| Formula | Case | Theory | Remark | Isotropic C-13 hyperfine coupling of the atom with the most spin at charge state -1 [MHz] |
|---|---|---|---|---|
| interstitial C near the polar-face SiO2/4H-SiC interfaces, model 3 | distance 0.6 Å into a-SiO2 from interface 2 with C-face 4H-SiC (000-1), bonding: 1 C + 1 O (q = +2), 1 C + 1 H + 1 O + 1 Si (q = -2) | hybrid DFT (HSE06) | one site in one model; a charge may be bound only by the small cell; this method missed its lab check | 38.7 |